Simulation summary

Within r²SCAN+rVV10, the reaction Si-OH + HCl → Si-Cl + H2O of one molecule with one Si-OH bond in amorphous SiO2 with one OH group to six Si (modelled as Si36O75H6) (at one 1.62 Å bond picked as typical, with the attacked Si bonded to 4 O, and the leaving O to 1 H and 1 Si at an angle of 122° to the bond, in the product) (remark: the glass is a bond-switching model) is found to have a Si–Cl distance (attacked atom to the molecule's Cl) of 2.02 angstrom.
SiH₂Cl adsorbed on the Si-terminated (111) face of CoSi₂ after preadsorption of 5.4 SiCl species per nm² (lateral cell area: 1.12 nm²) was studied in optB88-vdW//rev-vdW-DF2 (remark: the same calculation in rev-vdW-DF2 missed its lab check on clean surfaces), where its formation energy relative to SiH₄(g), HCl(g) and H₂(g) equals -1.60 eV and its adsorption energy difference from the bare surface (positive if weaker) equals 0.12 eV.
Within harmonic transition-state theory on optB88-vdW//rev-vdW-DF2, the reaction MoCp(CO)* → Mo(Cp)* + CO* on Mo(111) (remark: the same calculation in rev-vdW-DF2 missed its lab check on barriers) is found to have a log10 of the forward rate coefficient in s⁻¹ at 200 °C of 11.8, a log10 of the forward rate coefficient in s⁻¹ at 300 °C of 12.1, a log10 of the forward rate coefficient in s⁻¹ at 400 °C of 12.2 and a log10 kb (s⁻¹ per site, unit coverages) at 300 °C of 7.2.
Within PBEsol on r²SCAN+rVV10 geometries, an unsupported (110) slab of rutile SnO₂ (space group P42/mnm) containing 4 cation layers (2×1 supercell, 2 × (NH substituted for O) per 43 Å² cell on each surface) (remark: not checked against measurements; sensitive to the arrangement of H) is found to have an abs. face-to-face vacuum-level offset of 0.00 eV.
Within r2SCAN, an O atom (bonded to 2 In and 2 Zn; 3.86 Å from the defect) at an O vacancy holding one H (charge -1; as H on metal; the missing O was bonded to 1 In, 1 Ga and 1 Zn; nearest metals Zn at 2.0 Å, In at 2.1 Å, Ga at 2.2 Å, Ga at 2.6 Å and Ga at 2.9 Å) in glassy InGaZnO₄ (remark: such values missed their lab check; a learned potential made the glass; it may ionize in a larger cell; metals trap two of the electrons, and in HSE06 such forms are almost never as stable as charge +1) is found to have a nuclear quadrupole coupling constant C_Q of ¹⁷O of -2.53 MHz and a ηQ of 0.07.
near-interfacial C-site Si in the SiO₂/4H-SiC(112̄0) system (0.3 Å into the 4H-SiC from interface 2, at a site bonded to 1 O + 3 Si) was studied in r2SCAN (remark: one site in one model; shallow levels aren't counted; includes a wider rearrangement of the stack; its depth differs with its charge), where its equilibrium charge state for EF = E_VBM of 4H-SiC equals 2 e and its q at EF = E_CBM (4H-SiC) equals 0.00 e.
The removal of one surface atom as InH(g) on H/InP(110) with 16.3 H atoms nm⁻² adsorbed on the originally clean surface (A = 1.47 nm² per surface cell) was studied in HSE06//r²SCAN+rVV10 (remark: not checked against measurements; a rebuilt layer, which a real surface needn't reach; an upper bound), where its ΔE_removal at the most favorable site found, with any ligands drawn from the surface equals 2.33 eV.
Within PBE0-D3(BJ), the gas-phase reaction Ru(EtCp)Et(CO)2 → Ru(EtCp)(CO)2 + Et (remark: not checked against measurements) is found to have a bond dissociation energy at 298 K (as an enthalpy) of 209.4 kJ/mol and a reaction entropy change at 298 K, 1 bar of 204 J/(mol K).
Within BEEF-vdW on rescaled rev-vdW-DF2 geometries, F in place of one Si atom in the top plane of the Si-terminated hexagonal MoSi2(10-11) surface (relaxed F position: off-site) (remark: the same calculation in rev-vdW-DF2 missed its lab check on pure metals; metastable, as the impurity lies lower away from the site) is found to have a reaction energy for substituting F for Si, consuming HF(g) and yielding ½ H₂(g) and Si(s) of 0.37 eV and a segregation energy relative to the equivalent site 4.5 Å below the surface (negative if this site is favored) of -3.10 eV.
Within PBEsol (partly with r²SCAN force constants) + T-matrix and Boltzmann transport, a tungsten atom occupying an aluminum lattice site in alpha-Al₂O₃ (charge q = 0, 2S = 3, direction-averaged) (remark: the same calculation in r2SCAN missed its lab check; leaves out scattering by the defect's spin or reorientation; may not be converged in the phonon mesh) is found to have a defect concentration nd that lowers κL by 10% at 300 K of 1.3e+19 cm^-3 and a defect concentration nd that lowers κL by 50% at 300 K of 2.5e+20 cm^-3.
an isolated pair of neutral Mn and Ga atoms (lowest electronic state found, head-on collision, by centre-of-mass energy) was studied in scalar-relativistic PBE0 (remark: not checked against measurements), where its minimum internuclear distance at a collision energy of 1 eV equals 1.956 angstrom, its minimum internuclear distance at a collision energy of 3 eV equals 1.757 angstrom, its minimum internuclear distance at a collision energy of 10 eV equals 1.507 angstrom, its minimum internuclear distance at a collision energy of 30 eV equals 1.262 angstrom, its minimum internuclear distance at a collision energy of 100 eV equals 0.989 angstrom and its minimum internuclear distance at a collision energy of 300 eV equals 0.754 angstrom.
Within r2SCAN, a nitrogen antisite on the silicon site in β-N₄Si₃ (spin state with total moment 1 μB for defect charge +2 and 0 μB for defect charge +1) (remark: a lower electronic state was found; one charge would lose its carrier to a band; from an extrapolated curve; such values missed their lab check) is found to have an E(q = +2, Req of q = +1) − E(q = +2, Req of q = +2) of 1.71 eV.
Within r²SCAN+rVV10, cluster of 2 Au atoms on W(110) (lowest-energy structure found, unreacted with the surface) (remark: this method missed its lab check) is found to have an Eb = [n E_adatom/slab − E_cluster/slab − (n − 1) E_slab]/n of 0.03 eV, a reaction energy for cluster(N) → cluster(N−1) + isolated adatom, all adsorbed of 0.05 eV, an excess energy per atom relative to the bulk metal of -0.42 eV and a cohesive energy per atom of the adsorbed cluster, including its bonding to the surface, vs. free atoms (positive = bound) of 4.23 eV.
Within a collision-limit estimate on ωB97M-V//PBE0-D3(BJ), the gas-phase reaction SiCp(NMe2)3 → Si(NMe2)3 + Cp (remark: not checked against measurements) is found to have an upper limit of log10 k∞ (k∞ in s⁻¹) at 200 °C of -14.8, an upper limit of log10 k∞ (k∞ in s⁻¹) at 300 °C of -8.5 and an upper limit of log10 k∞ (k∞ in s⁻¹) at 400 °C of -4.1.
Within r2SCAN, the (0001) hexagonal CSi surface (P6₃mc) (4H polytype, 20.1 Å slab, relaxed in the 1×1 cell, cut between atomic planes 1.89 Å apart, with Si outermost on one side and C on the other, on the side cut with Si outermost, for the outermost Si atom) (remark: may depend on the slab's thickness) is found to have an out-of-plane displacement Δz from the bulk site (positive outward) of -0.01 angstrom, a magnitude of the lateral shift from the unrelaxed bulk position of 0.00 angstrom, a partial charge from Bader analysis of 2.06 e, a d_min(Si-C) of 1.879 angstrom and a magnetic moment on the atom of 0.27 Bohr magnetons.
the reaction SiH2I* → SiHI* + H* on Ni/Si-terminated NiSi(111) was studied in rev-vdW-DF2 (remark: not checked against measurements), where its ΔE_rxn (species adsorbed separately) equals -0.54 eV.